Simulation summary

formula & space group & system & method & remark & result \\
\hline
RuO(chd) adsorbed on Ru(0001) & - & chd: 1,3-cyclohexadiene & rev-vdW-DF2 & - & Bader charge on the adsorbate (net) -0.68 e; ΔWF on adsorption, 1.02 nm² per adsorbate -0.90 eV; highest harmonic wavenumber of the adsorbate 3001 cm^-1 \\
gaseous MoCl3(NH2)⁺ & - & doublet, cation of: amidotrichloromolybdenum & ωB97X-D3(BJ) & - & energy of zero-point vibrations 0.813 eV; lowest harmonic vibrational frequency 49 cm^-1; maximum harmonic vibrational wavenumber 3580 cm^-1 \\
gas-phase reaction GeMe3(StBu) → GeMe3 + StBu & - & - & a collision-limit estimate on CCSD(T)//PBE0-D3(BJ) & not checked against measurements & upper-limit estimate of log10(k_∞ / s⁻¹) at T = 200 °C -17.3; upper-limit estimate of log10(k_∞ / s⁻¹) at T = 300 °C -10.9; upper-limit estimate of log10(k_∞ / s⁻¹) at T = 400 °C -6.4 \\
V_O + N near the interface of a-HfO2 on a-InGa3Zn2O8 & - & 1.0 Å into the amorphous HfO2 from interface 1 & r²SCAN & one site in one model; shallow levels aren't counted; includes a wider rearrangement of the stack & stable charge state at the a-InGa3Zn2O8 VBM 4 e; stable defect charge for the Fermi level at the bottom of the conduction band of amorphous InGa3Zn2O8 -1 e \\
Si28B6P4O75 glass (a borophosphosilicate with Si, B and P in the atomic proportions 14:3:2) & - & reaction B-O + HF → B-F + H-O of one molecule with one B-O bond, at one 1.35 Å bond picked as typical, with the attacked B bonded to 3 O, and the leaving O to 1 B and 1 Si at an angle of 142° to the bond, in the product & r²SCAN+rVV10 & the glass is a bond-switching model & q_Bader(attacked B) 2.45 e; partial charge (Bader) on the leaving O -1.45 e; Bader charge of the molecule-derived F -0.85 e; QTAIM charge of the transferred H atom 0.66 e \\
nitrogen substituting for oxygen in amorphous indium gallium zinc oxide (In:Ga:Zn = 2:2:1) & - & at an O site originally bonded to Ga at 1.83 Å, Zn at 1.99 Å, In at 2.18 Å & HSE06 (relaxed in HSE06) & a learned potential made the glass; not checked against measurements, and a related check on crystals missed; one site in one model & effective U parameter (correlation energy) 0.11 eV \\
amorphous InGaZnO4 (cooled at 3 K/ps) & - & O atom (bonded to 2 In and 1 Ga at 1.97 to 2.10 Å), defect-free, quenched sample 3 & r²SCAN & such values missed their lab check; a learned potential made the glass & ¹⁷O C_Q 4.43 MHz; η_Q 0.12 \\
beta-N4Si3 & - & Al incorporated on the Si sublattice, charge -1, no free-carrier scattering, 1e20 defects/cm³ & HSE06 (partly with r²SCAN force constants) + T-matrix and Boltzmann transport & the same calculation in r2SCAN missed its lab check on dopants that give free carriers; this method makes the pure crystal's conductivity far too high & mean rate of pure mass-difference scattering of phonons by defects at 2 THz 0.00020 ns⁻¹; mean rate of pure mass-difference scattering of phonons by defects at 3 THz 0.0014 ns⁻¹; mean rate of pure mass-difference scattering of phonons by defects at 4 THz 0.0034 ns⁻¹; mean rate of pure mass-difference scattering of phonons by defects at 6 THz 0.023 ns⁻¹; mean rate of pure mass-difference scattering of phonons by defects at 8 THz 0.086 ns⁻¹; mean rate of pure mass-difference scattering of phonons by defects at 12 THz 0.12 ns⁻¹ \\
H-covered silicon (001) surface with 2×1 periodicity, apart from the reaction site, containing one subsurface P atom just under the reaction site & - & reaction SiH2Cl2(g) → SiH2Cl* + Cl* (dissociative adsorption) at the two atoms of one dimer (bare Si and bare Si), 2.36 nm² cell & r²SCAN+rVV10 & - & new Si-Si bond length in the product 2.34 Å; bond distance of the new Cl-Si bond in the product state 2.09 Å \\
a-In–Ga–Zn–O with cation ratio In:Ga:Zn = 2:1:1 & - & O atom (bonded to 3 In; 3.98 Å from the defect) at interstitial H (charge +1; as a hydroxyl; nearest metals In at 2.6 Å, Ga at 2.6 Å, In at 2.7 Å, Ga at 2.8 Å and In at 2.8 Å) & r²SCAN & such values missed their lab check; a learned potential made the glass & ¹⁷O C_Q -2.77 MHz; η_Q 0.70 \\
orthorhombic HfO2 & No. 29 & native O interstitial next to a H interstitial, charge 0, spin 1/2, about C1 symmetry, nucleus: Hf with 8 O at 2.07 to 2.25 Å, 2.22 Å from the atom with the most spin & PBEsol on HSE06 geometries & this charge is never the stable one; the electron may be partly the host's own; the isotropic part lacks core polarization & isotropic hyperfine coupling constant of ¹⁷⁷Hf -16.4 MHz; ¹⁷⁷Hf dipolar HFC A_dip (A∥ = A_iso + 2A_dip) -0.85 MHz \\
tetragonal (P42/nmc) HfO2 with Al on 6.25% of the cation sites and compensating vacancies on 1.56% of the O sites, with the dopants filling adjacent cation planes in turn, normal to the polar phase's b axis & - & stress-free, Hf30Al2O63 cell & r²SCAN & not checked against measurements & min(a_pc, b_pc, c_pc) 5.053 Å; second-longest pseudocubic lattice parameter 5.064 Å; longest pseudocubic axis 5.180 Å \\
the gas-phase dissociative electron attachment e⁻ + TiCl3(NCO) → TiCl2(NCO) + Cl⁻ & - & - & PBE0-D3(BJ)//ωB97X-D3(BJ) & not checked against measurements & thermochemical threshold at 0 K 0.34 eV \\
NiCl2* + SiI3* -> NiCl* + SiClI3* on Si-terminated NiSi2 (111) & - & - & harmonic transition-state theory on rev-vdW-DF2 & this method missed its lab check on barriers; only an estimate, as no saddle converged & log10(k_f/s⁻¹) at 200 °C, per site at unit coverages 8.7; log10(k_f/s⁻¹) at 300 °C, per site at unit coverages 9.4; log10(k_f/s⁻¹) at 400 °C, per site at unit coverages 9.9; log10(k_rev/s⁻¹) at 300 °C, per site at unit coverages 13.1 \\
amorphous SiO2 with 4.1 OH per nm² & - & bis(ethylcyclopentadienyl)ruthenium adsorbed on a full inhibitor layer of trimethoxy(phenyl)silane (bound by SiPh(OMe)3 + H* → SiC8H11O2* + CH4O; 2.1 per nm²), 1.45 nm² cell, gas at 10 Pa & transition-state theory on ωB97M-V//r²SCAN+rVV10 & not checked against measurements; one patch of a glass that a learned potential made; the slab has a lower form; with estimated vibrations & log10 θ_eq of the intact molecule at 250 °C, neglecting reactions -6.8 \\
amorphous Ga-Zn oxide (Ga:Zn = 5:1) & - & 12 Zn atoms, defect-free, quenched sample 2 & HSE06 on r²SCAN geometries & such values missed their lab check; a learned potential made the glass & average absolute nuclear quadrupole coupling constant C_Q of ⁶⁷Zn across all sites 23.5 MHz; site-averaged magnitude of the ⁶⁷Zn NMR quadrupolar coupling C_Q (8 sites with 4 O in the first coordination shell) 25.8 MHz; site-averaged magnitude of the ⁶⁷Zn NMR quadrupolar coupling C_Q (4 sites with 5 O in the first coordination shell) 19.0 MHz \\
clean Cu(111) & - & band of the bend of NH bonded to C and two Cu (the 3rd highest in wavenumber of 4 such; one mode per cell) at the reacting site after the step aniline → NHPh* + H* (aniline dissociates at a bond to H), 0.9 nm² cell & PBEsol & such values missed their lab check in r2SCAN+rVV10; the product may have lower forms & harmonic vibrational wavenumber ν̃ 515 cm^-1 \\
4H-SiC (P63mc) with N on 0.781% of the C sites (3.8×10²⁰ cm⁻³) & - & periodic array of neutral dopants, site beside 4 Si (hexagonal), at the undoped r2SCAN lattice, site symmetry 3m, no spin-orbit coupling & TASK on r²SCAN geometries & not checked against measurements; another form is close in energy, and other methods may prefer it & number of delocalised electrons contributed per dopant 1 \\
gas-phase reaction Al(CH2CHCH2)(N(CH3)2)2 → AlH(CH2CHCH2)(N(CH3)2) + CH3NCH2 & - & - & ωB97M(2)//PBE0-D3(BJ) & not checked against measurements & reaction enthalpy at 298 K 166.3 kJ/mol \\
reactant-side complex (gas-phase protolysis, MoCl5 + N2H4 → Mo(NH2NH)Cl4 + HCl) & - & doublet & ωB97X-D3(BJ) & - & hydrogen–chlorine distance for the bond that the reaction forms 2.54 Å; Mayer bond order of the new H–Cl bond made by the reaction 0.03 \\
diamond cubic Si & Fd-3m & B on Si's site next to Bi on Si's site, charge 0, C3v symmetry, atom: the defect's B, with 3 Si and 1 Bi as neighbours & r²SCAN & - & largest principal self-force constant with all other atoms frozen 14.3 eV/Å²; on-site force constant along the intermediate principal axis (all other atoms fixed) 14.3 eV/Å²; minimum principal value of the onsite force-constant tensor Φ_ii (all other atoms clamped) 8.91 eV/Å² \\
pristine TiN(100) & - & reaction C6H6 → C6H5* + H* (by C-H scission, with the H going to the surface's N), 1.16 nm² cell & RPBE//r²SCAN+rVV10 & not checked against measurements; its electronic state is in doubt & ΔE_rxn (separated reactants → adsorbed products) 1.51 eV \\
anatase TiO2(101), initially without adsorbates, modified by swapping 1.7 O per square nanometre for 2 Br apiece & - & removal of one surface atom as TiBr4(g), 1.16 nm² cell & r²SCAN+rVV10 & not checked against measurements; an upper bound & energy required for removal at the least strongly held site found, any ligands being taken from the surface 6.93 eV \\
gas-phase reaction SiHCl3 → SiCl2 + HCl & - & - & transition-state theory on CCSD(T)//PBE0-D3(BJ) with Lindemann falloff & the same calculation in ωB97M-V missed its lab check on main-group rates & base-10 logarithm of the reaction rate constant in s⁻¹ at 300 °C in N2 at 100 Pa -12.8 \\